{"compound": "(1 0 1) chiolite Na5Al3F14 surface", "system": "F termination above F, F, Na, NaAl, Na, F, F, F, F, F and F and, on the other side, F termination above F and F", "method": "r²SCAN", "mean specific surface energy [J m⁻²]": 0.64, "occupied surface-state level above the bulk VBM [eV]": 1.75, "energy of the lowest unoccupied surface state below the CBM [eV]": 0.15, "azimuthally averaged mean surface stress (tensile > 0) [N/m]": 0.7}